* α-beryllium oxide, point defect Auᵢ, with the pure elements as reservoirs: r²SCAN with HSE06 band edges (remark: a lower state may be missing; not checked against measurements) formation energy with Fermi level in mid gap 12.46 eV, most stable charge with Fermi level in mid gap 1 e
* gallium zinc oxide (amorphous, 1 Ga per 5 Zn), O atom (neighbours Zn at 1.91 Å (which has 4 O), Zn at 1.92 Å (4 O), Zn at 2.06 Å (4 O), Zn at 2.08 Å (5 O)), defect-free, quenched sample 5, 1 eV broadening, energy scale calibrated to ZnO's measured peak: r²SCAN with half a core hole (remark: such values missed their lab check; a learned potential made the glass) onset of the O K-edge absorption (where the cross-section reaches 0.25 Mb) 531.74 eV, centroid of the O K-edge absorption (over 528 to 548 eV) 538.88 eV, peak energy of the O K-edge absorption (1st of 2 peaks) 537.0 eV, peak energy of the O K-edge absorption (2nd of 2 peaks) 539.1 eV
* disilicon dinitride oxide (Si₂N₂O) (space group Cmc2₁), point defect Co_Si, charge -2, spin 3/2, about C1 symmetry, nucleus: O with 1 Si at 1.56 Å and 1 Co at 1.87 Å, 1.87 Å from the atom with the most spin: DD-PBE0 on HSE06 geometries isotropic ¹⁷O hyperfine coupling a -14.3 MHz, axial ¹⁷O hyperfine coupling b (A∥ = a + 2b) -1.87 MHz, quadrupole coupling eQVzz/h of ¹⁷O -2.54 MHz, net spin on the atom (in its Voronoi cell) 0.069 electrons
* β-Si₃N₄ (10-10) surface without adsorbates, C atom (in C2H6N; bonded to 3 H and N; one of 2 alike) of reacted Hf(NMe2)4 (split into C6H17HfN3 (on N and Si), H (on N) and C2H6N (on Si)), coverage 0.76 per nm²: r²SCAN ΔSCF on r²SCAN+rVV10 geometries (remark: not checked against measurements; other products may be lower) core-level C 1s binding-energy shift (relative to C bonded to 3 H and N in gaseous Hf(NMe2)4, a mean over 8 such atoms) 0.64 eV, initial-state part of the C 1s shift (relative to C bonded to 3 H and N in gaseous Hf(NMe2)4, a mean over 8 such atoms) 1.71 eV, final-state (screening) part of the C 1s shift (relative to C bonded to 3 H and N in gaseous Hf(NMe2)4, a mean over 8 such atoms) -1.07 eV